crystal & symmetry & system & functional & remark & result \\
\hline
CoCu2TeO6 & I212121, #24 & - & r²SCAN+U & - & density 6.19 g/cm³; energy above competing phases 22 meV/atom \\
CsYSe2O6 & Pa-3, #205 & - & DFT-HSE06 & - & calculated least direct gap 5.57 eV; calculated band gap with spin-orbit coupling 5.50 eV \\
LaIrO5 & P-1 & - & DFT-r2SCAN & the magnetic order is undecided & largest atomic moment 0.59 μB; magnetisation 0.00 T; size of the spin polarisation at Fermi level 0.00 %; lead of parallel spins over the best other order -2 meV per magnetic atom \\
Ba6P3O & Cmc21, #36 & - & r²SCAN+rVV10 & - & volume 36 Å³ per atom \\
GaTm3C & Pm-3m, #221 & - & DFT-r2SCAN & - & bulk modulus 93 GPa \\
PtS & R-3m, #166 & spin-orbit: if heavy & the Boltzmann equation for a metal (on r²SCAN's electron-phonon coupling, with PBEsol's spin-orbit correction) & - & phonon-limited resistivity at 300 K in r2SCAN, with any correction for spin-orbit coupling 24.52 μΩ cm; phonon-limited resistivity at 300 K along the best direction 18.59 μΩ cm; ratio of the highest to the lowest resistivity by direction 3.63; mean free path of electrons at 300 K in r2SCAN, with any correction for spin-orbit coupling 5.3 nm; Drude lifetime of the electrons at 300 K in r2SCAN, with any correction for spin-orbit coupling 8.7 fs; resistivity at 300 K of a square wire 8 nm wide in r2SCAN, with any correction for spin-orbit coupling 28.3 μΩ cm \\
AlHf3C & Cmcm, #63 & - & DFT-r2SCAN & - & bulk modulus 151 GPa \\
C14 Laves phase Mg2Dy & - & - & DFT-r2SCAN & - & density 4.55 g/cm³; energy above competing phases -2 meV/atom; states at Fermi level 0.91 per eV per atom \\
GaMg2CuSe4 & I-42m, #121 & - & DFT-HSE06 & - & calculated least direct gap 2.22 eV; calculated band gap with spin-orbit coupling 2.15 eV \\
AcHf2N3 & P-3m1 & - & DFT-r2SCAN & - & volume 14 Å³ per atom \\
Al2ZnO4 spinel & Fd-3m, #227 & - & an optimally tuned hybrid (PBE-based, with a spin-orbit correction) & - & calculated excess of the least direct gap over the band gap, by the optimally tuned hybrid 0.00 eV \\
YbBr2 & Fm-3m, #225 & - & DFT-r2SCAN & - & bulk modulus 37 GPa \\